Simulation summary

Compound & Symmetry & Method & Remark & Result \\
\hline
Al2Cu8Si & C2/m, No. 12 & DFT-r2SCAN & - & Bader volume averaged over Cu sites 12.9 Å^3; Bader volume averaged over Al sites 7.5 Å^3; Bader volume averaged over Si sites 13.4 Å^3 \\
ordered RbLiTe0.5Se0.5 & P4mm, No. 99 & DFT-r2SCAN & - & electronic band gap at the r2SCAN level without SOC 2.87 eV \\
WMg2SrN4 & Pmn2_1, No. 31 & DFT-r2SCAN & - & formation energy per atom -1.09 eV atom⁻¹ \\
Pd4MgLa2P3 & P-4m2, No. 115 & DFT-r2SCAN & - & elastic stiffness C11 175 GPa; elastic stiffness C12 67.0 GPa; elastic stiffness C13 101 GPa; elastic stiffness C33 135 GPa; elastic stiffness C44 44.1 GPa; elastic stiffness C66 44.1 GPa \\
Ru3Ba4O10 & I4/mmm, No. 139 & DFT-r2SCAN & - & formation energy per atom -2.14 eV atom⁻¹ \\
Co2Sc5Sb & I4/mcm, No. 140 & DFT-r2SCAN & - & Sb quadrupolar coupling magnitude 104 MHz; Sb NQR frequency ν_NQR (highest line) 31.2 MHz \\
NiW3B3 & Cmcm, No. 63 & DFT-r2SCAN & - & ħω_p (intraband, unscreened) 4.22 eV; minimum unscreened plasma energy over polarizations 3.90 eV; fraction of incident sunlight absorbed by an opaque specimen 41 %; VLT (10 nm film) 18 %; energy width ΔE of the hyperbolic window 0.00 eV; mean interband ε″ (800–2500 nm) 44 \\
Sn2MnHf6 & P-62m, No. 189 & DFT-r2SCAN & - & 5p-projected electron count per Sn site in the occupied bands 3.1; centre of gravity of the occupied Sn 5p states with respect to the Fermi energy -2.85 eV \\
In3Cu2Mg4 & C2/m, No. 12 & DFT-r2SCAN & - & zz component of the Cu electric-field-gradient tensor in its principal axis system -0.93 ×10²¹ V/m²; electric field gradient asymmetry η at the copper nucleus 0.63; Cu quadrupolar coupling magnitude 4.94 MHz; Cu NQR frequency ν_NQR (highest line) 2.63 MHz \\
Sn2Rh3Ba & P6/mmm, No. 191 & DFT-r2SCAN & metallic, and in good metals electrons carry most of the heat & bulk modulus divided by modulus of rigidity 1.86; P-wave velocity V_P 4.67 km/s; transverse elastic wave velocity v_t 2.61 km/s; mean sound speed 2.91 km/s; T_D 313 K; amorphous limit of the lattice thermal conductivity 0.72 W/mK \\
CsRbPuBr6 & Cc & r²SCAN+U & - & formation energy per atom -1.86 eV atom⁻¹ \\
LaSrSeS & R3m, No. 160 & r²SCAN+rVV10 & - & plasma energy ħω_p 3.69 eV; √⟨v_F²⟩ 5.77 ×10⁵ m/s; product of resistivity and mean free path 21.8 ×10⁻¹⁶ Ω m²; minimum plasma frequency 3.37 eV; largest intraband plasma frequency 3.84 eV; resistivity–mean free path product along the best axis 20.5 ×10⁻¹⁶ Ω m² \\